Computed values

- h-BN in P6₃/mmc, hexagonal, Va_B-Mg_B associate, -2 charge state, lattice parameters fixed at experimental values: DFT (r2SCAN) (remark: such values missed their lab check) N 1s EB(defective) − EB(pristine) in the initial-state picture for an atom 3.2 Å from the defect centre -2.15 eV, initial-state N 1s BE shift vs. pristine bulk (one atom at 3.4 Å from the defect center, lower-valued of 2 distinct environments there) -1.60 eV, initial-state N 1s core-level shift (CLS, binding-energy scale) from pristine bulk for one atom in the shell 3.4 Å from the defect center, higher in value of the shell's 2 site classes -1.00 eV, initial-state N 1s BE shift vs. pristine bulk (one atom at 3.6 Å from the defect center, lower-valued of 2 distinct environments there) -3.20 eV, initial-state N 1s core-level shift (CLS, binding-energy scale) from pristine bulk for one atom in the shell 3.6 Å from the defect center, higher in value of the shell's 2 site classes -2.03 eV